{"compound": "bare α-Al2O3(1-102)", "system": "surface Al atom (bonded to 5 O, and to Cl of the adsorbate; level with the adsorbate-free surface's top heavy atom) beside reacted SiMe3Cl (split into C3H9Si (on O) and Cl (on Al)), coverage 0.82 per nm²", "method": "HSE06 ΔSCF on r2SCAN+rVV10 geometries", "remark": "its lab check passed, but had no case like this; its calibration, in a metal, may not carry over; other products may be lower", "Al 2p3/2 core-level binding energy (CLBE, from the surface's pre-adsorption vacuum level, aligned to one measured peak) [eV]": 79.03}
{"compound": "initially bare Ta(110), after adsorbing 9.8 Cl per nm²", "system": "reaction HCl(g) → Cl(surface) + 1/2 H2(g), 0.92 nm² cell", "method": "RPBE//r2SCAN+rVV10", "remark": "r2SCAN+rVV10 missed its lab check", "mean reaction energy between zero coverage and this coverage [eV]": -1.61}
{"compound": "C_Si substitutional defect near the nitrided SiO2/4H-SiC(11-20) interface", "system": "2.3 Å from interface 1 inside the 4H-SiC, coordinated by 3 C and 1 N", "method": "HSE06", "remark": "one site in one model; one charge is only metastable; this method missed its lab check; includes rebonding", "mass-weighted displacement ΔQ between charge states 0 and -2 [amu^½ Å]": 5.5}
{"compound": "Mo(110)-(2×1)-O with O in threefold hollows at half-monolayer coverage", "system": "band of the symmetric Mo-N stretch of N bonded to two C and two Mo (mixed with the torsion of CH3 bonded to N; motion of the slab's own bonds; one mode per cell) at the reacting site after the step SiMe3(NMe2) → SiMe3* + NMe2*, 1.1 nm² per periodic cell", "method": "r2SCAN+rVV10", "remark": "the product may have lower forms", "average length of the bonds undergoing the stretching vibration [angstrom]": 2.174, "Cartesian interatomic force constant along the bond [eV/Å²]": 6.7}
{"compound": "bare hexagonal La2O3(0001)", "system": "C atom (in C5H7O2; bonded to O and 2 C; one of 2 alike) of reacted acetylacetone (enol) (split into C5H7O2 (on La) and H (on O)), coverage 0.83 per nm²", "method": "PBEsol ΔSCF on r2SCAN+rVV10 geometries", "remark": "its lab check passed, but had no case like this; other products may be lower; a little less sure, as it converged slowly", "C 1s core-level binding energy (CLBE, from the surface's pre-adsorption vacuum level, aligned to one measured peak) [eV]": 291.65}
{"compound": "α-cristobalite SiO2(101) with 4.9 single silanols per nm²", "system": "C atom (bonded to 3 H and C; one of 3 alike) of intact adsorbed Sc(MeCp)3, coverage 0.61 per nm²", "method": "r2SCAN ΔSCF on r2SCAN+rVV10 geometries", "remark": "its lab check passed, but had no case like this; partly dissociated, with a bond stretched by over 18%", "C 1s core-level binding energy (CLBE, from the surface's pre-adsorption vacuum level, aligned to one measured peak) [eV]": 290.09}
{"compound": "N on O's site near the interface of amorphous HfO2 on amorphous InGaZn4O7", "system": "4.0 Å into the amorphous InGaZn4O7 from interface 2, at a site bonded to 1 Ga + 2 Zn, Fermi level at the VBM of amorphous InGaZn4O7, against N2 molecules and O2 molecules", "method": "HISS", "remark": "one site in one model; includes a wider rearrangement of the stack; not converged with the cell's size; not checked against measurements", "defect formation energy in charge state +4 [eV]": -4.31}
{"compound": "shorted metal-insulator-metal capacitor with CoAl(110) electrodes and a wurtzite ZnO(0001) dielectric", "system": "8 cation planes thick, CsCl-type CoAl strained to fit the film, single domain", "method": "PBEsol with a finer k-mesh on r2SCAN+rVV10 geometries", "remark": "the same calculation in HSE06 missed its lab check; an interface reacted; carriers spilled into the film in r2SCAN+rVV10, so barriers and fields reflect a pinned band edge, not the interface", "electron injection barrier at the electrode from which the polarization points away [eV]": -0.97, "φBn at the interface where P points from the film into the electrode [eV]": -0.01, "hole barrier Φh at the interface with negative bound polarization charge [eV]": 1.67, "depth of the valence-band maximum below the electrode Fermi level (P toward the interface) [eV]": 0.71}
{"compound": "the reaction Al(CH3)2Cl* → Al(CH3)2* + Cl* on Al-terminated θ-CuAl2(001) precovered with 6.8 I per nm²", "system": "1.46 nm² cell", "method": "harmonic transition-state theory on optB88-vdW//rev-vdW-DF2", "remark": "the same calculation in rev-vdW-DF2 missed its lab check on clean surfaces' barriers; the saddle has no imaginary mode on a rigid slab; the surface itself rearranges; may be too fast, as any rise to the separated fragments isn't counted", "log10(kf/s⁻¹) at 200 °C": 3.9, "log10(kf/s⁻¹) at 300 °C": 5.2, "log10(kf/s⁻¹) at 400 °C": 6.1}
{"compound": "Ru(tmm)(CO)3 adsorbed on Al-terminated RuAl(100) precovered with 14.9 Al per nm²", "system": "1.61 nm² cell, tmm: trimethylenemethane", "method": "optB88-vdW//rev-vdW-DF2", "remark": "the same calculation in rev-vdW-DF2 missed its lab check on clean surfaces; the surface itself rearranges; an adsorbed state may be short-lived; the layer is metastable", "adsorption energy (negative values indicate binding) [eV]": -2.54}
{"compound": "a-In-Ga-O (cation ratio In:Ga = 2:1)", "system": "In atom (bonded to 5 O; to 6 O without the defect; 2.39 Å from the defect) at an O vacancy (charge 0; the missing O was bonded to 2 In and 1 Ga; nearest metals In at 1.7 Å, Ga at 1.9 Å, In at 2.4 Å, In at 3.4 Å and In at 3.4 Å)", "method": "r2SCAN", "remark": "not checked against measurements; a learned potential made the glass; it may ionize in a larger cell; with the core hole its sign may differ", "ΔEB(In 1s, initial state) with respect to the pristine-film In average [eV]": 0.19, "initial-state In 1s core-level binding energy shift relative to the same atom in the defect-free structure [eV]": 0.37}
{"compound": "α-Bi2Se3", "system": "Ta replacing Bi", "method": "DD-RSH-CAM", "r_min(Ta–Se), charge state q = +2 [angstrom]": 2.53, "off-center displacement of Ta (charge state +2) [angstrom]": 0.15}
{"compound": "rutile TiO2", "system": "Rh replacing Ti, m = 2 μB (q = +1) and 1 μB (q = 0), metastable geometry for q = +1 and 0", "method": "HISS", "remark": "depends on the cell's size; such values missed their lab check", "emission bandwidth at 0 K for electron capture by a center of charge +1 [eV]": 0.50}
{"compound": "ordered In0.5Al0.5P", "space_group": "P-4m2, No. 115", "system": "Pt interstitial", "method": "DD-RSH-CAM", "remark": "a lower state may be missing; this method missed its lab check on levels", "no-phonon line energy for electron trapping by the defect in charge state +1 [eV]": 1.84, "Franck–Condon relaxation energy on electron trapping by the +1 charge state [eV]": 0.39, "average phonon energy for electron capture in charge state +1 [meV]": 25, "lower-bound estimate of the Huang–Rhys parameter S for electron trapping in charge state +1": 15.5, "classical electron capture barrier for charge state +1 [eV]": 1.35, "emission peak energy for radiative electron capture in charge state +1 [eV]": 1.45}
{"compound": "amorphous oxide with a metal composition of In:Ga:Zn = 1:1:2", "system": "O atom (bonded to 3 In and 1 Zn; 3.76 Å from the defect) at an O vacancy (charge +2; the missing O was bonded to 1 In, 1 Ga and 1 Zn; nearest metals In at 2.2 Å, Ga at 2.3 Å, Zn at 2.4 Å, Zn at 3.2 Å and Zn at 3.3 Å)", "method": "HSE06 on r2SCAN geometries", "remark": "such values missed their lab check; a learned potential made the glass", "NQCC C_Q for ¹⁷O [MHz]": 3.45}
{"compound": "HfO2 in the tetragonal P42/nmc phase with 3.12% anion-site N substitution and compensating vacancies on 1.56% of the O sites", "system": "lattice-matched to the (001) plane of the polar phase at -2% biaxial strain, in its own lowest-energy orientation, Hf32O61N2 supercell", "method": "r2SCAN+rVV10", "remark": "the tetragonal cell is distorted, and is tetragonal only on average", "volume per cation [Å3]": 32.68, "mean biaxial stress (tension positive) [GPa]": -5.2}
{"compound": "cubic Y2O3", "space_group": "Ia-3", "system": "Bi on Y's site, charge -1, spin 1/2, on the Y site with 6 O at a mean 2.28 Å, about C3 symmetry, nucleus: O with 3 Y at 2.20 to 2.30 Å and 1 Bi at 2.37 Å, 2.37 Å from the atom with the most spin, mean of 3 alike", "method": "r2SCAN on HSE06 geometries", "remark": "this charge is never the stable one", "electric quadrupole interaction constant eQV_zz/h of O-17 [MHz]": -2.23, "Voronoi spin population of the atom [electrons]": 0.059}
{"compound": "amorphous InGaZnO4", "system": "Zn atom (with a share of the trapped electrons; neighbours O at 1.94, 2.02 and 2.11 Å; nearest metal Ga at 2.58 Å; 1.56 Å from the defect) at an O vacancy with one H 2.3 Å away (charge -1; as H on metal; the missing O was bonded to 1 In and 2 Ga; the metals nearest to the vacant site are Ga at 1.5 Å, Zn at 1.6 Å, Zn at 2.3 Å, Ga at 2.5 Å and Ga at 3.0 Å)", "method": "LAK ΔSCF on r2SCAN geometries", "remark": "not checked against measurements; a learned potential made the glass; metals trap two of the electrons, and in HSE06 such forms are almost never as stable as charge +1; without the cell's charged background, about 0.2 eV higher per unit of positive charge", "Zn 2p core-level binding energy shift relative to the Zn average in the defect-free film [eV]": -0.20}
{"compound": "zinc-blende GaAs", "space_group": "F-43m", "system": "Cr on Ga's site, neutral, 3 unpaired electrons", "method": "r2SCAN + T-matrix and Boltzmann transport", "remark": "this method missed its lab check; leaves out scattering by the defect's spin or reorientation; rough, as its electronic state depends on the k-points", "300 K lattice thermal conductivity at a defect density of 1E17 cm-3 [W m⁻¹ K⁻¹]": 42.0, "κ_lat(300 K) at a defect concentration of 1×10¹⁸ cm⁻³ [W m⁻¹ K⁻¹]": 39.1, "phonon thermal conductivity at 300 K and a defect density of 1 × 10¹⁹ cm⁻³ [W m⁻¹ K⁻¹]": 31.0, "κL at 300 K with 1 × 10²⁰ defects/cm³ [W m⁻¹ K⁻¹]": 17.0, "phonon thermal conductivity at 300 K and a defect density of 1 × 10²¹ cm⁻³ [W m⁻¹ K⁻¹]": 5.42}
{"compound": "amorphous oxide with a metal composition of In:Ga:Zn = 3:2:1", "system": "O atom (neighbours Ga at 1.84 Å (which has 4 O), In at 2.12 Å (5 O), In at 2.21 Å (6 O); 2.47 Å from the defect) at an O vacancy (charge 0; the missing O was bonded to 2 In and 2 Ga; nearest metals Ga at 1.7 Å, Ga at 1.8 Å, In at 2.0 Å, In at 2.4 Å and In at 3.5 Å), spectral broadening 1 eV, measured ZnO peak used as the energy calibration standard", "method": "r2SCAN with half a core hole", "remark": "not checked against measurements; a learned potential made the glass; includes a lasting rearrangement of the glass", "oxygen K-edge photoabsorption cross section at peak 1 of 3 [Mb]": 1.14, "O K-edge absorption cross section at the 2nd of 3 peaks [Mb]": 0.91, "O K-edge XANES peak cross-section (peak 3 of 3) [Mb]": 0.90}
{"compound": "a-In-Ga-O (cation ratio In:Ga = 3:1)", "system": "O atom (bonded to 4 In; 3.57 Å from the defect) at interstitial H (charge -1; as a hydroxyl; nearest metals In at 2.5 Å, In at 2.5 Å, In at 2.6 Å, In at 2.8 Å and In at 3.2 Å)", "method": "LAK on r2SCAN geometries", "remark": "such values missed their lab check; a learned potential made the glass; metals trap two of the electrons, and in HSE06 such forms are almost never as stable as charge +1; includes a lasting rearrangement of the glass", "NQCC C_Q for ¹⁷O [MHz]": -1.03}
{"compound": "SiH3OC(CH3)(CHC(CH3)(O))* → acac* + SiH3* step on NiSi(010) (Ni/Si termination, axes b < a < c)", "system": "acac: acetylacetonate", "method": "harmonic transition-state theory on RPBE//rev-vdW-DF2", "remark": "a lower, chelated state may have been missed", "log10(kf/s⁻¹) at 200 °C": 8.6, "log10(kf/s⁻¹) at 300 °C": 9.6, "log10(kf/s⁻¹) at 400 °C": 10.3}
{"compound": "a-ZnSnO3", "system": "reaction Zn-O + NH3 → Zn-NH2 + H-O of one molecule with one Zn-O bond, for cleavage of one typical Zn–O bond of length 1.91 Å, Zn center bound to 4 O, departing O bound to 2 Zn and 1 Sn, angles at O of 103° and 117° to the bond", "method": "rev-vdW-DF2 on r2SCAN+rVV10 geometries", "remark": "barely checked against measurements; a learned potential made the glass; other bonds change too; probably about 0.2 eV too low, to judge by coupled cluster on molecules; the search is unsure in glasses with a metal; next to no barrier is left with zero-point energy", "ΔE‡ relative to the molecule's lowest minimum beside the bond [eV]": 0.10}
{"compound": "[TiO(C2H4NO2)2(OH)]⁻ anion in water", "system": "distorted octahedral, singlet, ligand bound by 2 amine N and 2 carboxyl O; ligand, in any protonation state: glycinate", "method": "B3LYP-D4/C-PCM with no outer waters", "maximum harmonic vibrational wavenumber [1/cm]": 3812}